First-principles data

trigonal Ag2NaTa3O9 [P-3m1] by MACE-MPA-0+D3(BJ) (machine-learned potential) -> incompressibility 199 GPa
tetragonal Rb2TeCl6 (rubidium hexachlorotellurate) [I4/m] by DFT-PBEsol -> incompressibility 11 GPa
orthorhombic Ca2AuCu [Amm2] by DFT-PBEsol -> incompressibility 47 GPa
rhombohedral Pd5Sn [R32] by DFT-PBEsol -> incompressibility 188 GPa
trigonal Ga3NPAs [P3m1] by PET-OMat-S (machine-learned potential) -> incompressibility 79 GPa
rhombohedral MgPt3O8 [R-3m] by HSE06+D3(BJ) -> incompressibility 88 GPa
rhombohedral MgCdPd3Si [R3m] by MACE-MPA-0 (machine-learned potential) -> incompressibility 116 GPa
cubic CaMgAgLa [F-43m] by PET-OMat-S (machine-learned potential) -> incompressibility 35 GPa
triclinic Na2InSbI3Br3 [P1] by MACE-MPA-0 (machine-learned potential) -> incompressibility 11 GPa
monoclinic Ge4Se3S [Cm] by DFT-PBEsol -> incompressibility 19 GPa
Sc5FeSe6 [P-31m] by DFT-PBEsol (remark: not the ground state) -> incompressibility 88 GPa
triclinic InAlSe2 [P-1] by DFT (r2SCAN) -> incompressibility 17 GPa